Computed values

Compound	Space group	System	Method	Remark	Highest zone-center phonon [cm⁻¹]
tetragonal Co2 Fe1 Ge1	P4/mmm	-	MACE-MPA-0 (machine-learned potential)	without LO-TO splitting	263
orthorhombic Al1 As2 Ti5 Zr1	Amm2	-	PET-MAD-S 1.6 (machine-learned potential)	without LO-TO splitting	470
Ni7Ge	P-6m2	-	DFT (r2SCAN)	doubtful; without LO-TO splitting	299
rhombohedral Ag3 Co4	R-3m	-	EAM (force field)	without LO-TO splitting	272
tetragonal Mn1 Rh6 Ta1	P4/mmm	-	SevenNet-l3i5 (machine-learned potential)	without LO-TO splitting	211
orthorhombic Ga1 Sr4 Zn3	Pmm2	-	DFT (PBEsol)	without LO-TO splitting	188
rhombohedral Al1 O6 Y3	R3	-	MACE-MPA-0 (machine-learned potential)	without LO-TO splitting	613
tetragonal Co1 Ni3	I4/mmm	-	DFT (PBEsol)	without LO-TO splitting	288
tetragonal Al3 Ti2	I4/mmm	-	PET-OMat-S (machine-learned potential)	without LO-TO splitting	329
tetragonal Co1 Mn1 Sn1	I4mm	-	HISS	doubtful; without LO-TO splitting	236
tetragonal Ag3 Ti4	I4/mmm	-	MACE-MPA-0 (machine-learned potential)	without LO-TO splitting	281
orthorhombic Cs2 Pd1 Te2	Immm	-	MACE-MPA-0 (machine-learned potential)	without LO-TO splitting	180
tetragonal Cu1 Hf2 Ir3 Si4	P-4m2	-	DFT (PBEsol)	without LO-TO splitting	447
tetragonal Au2 Bi2 O2 S1 Se1	P4mm	-	rev-vdW-DF2	without LO-TO splitting	405
triclinic C8H7BrO2Ru	P-1	at 2 gigapascals	r2SCAN+D3(BJ)	without LO-TO splitting	3297
C8H6F3NO	P-1	at 4.5 GPa	HSE06+D3(BJ)	without LO-TO splitting	3498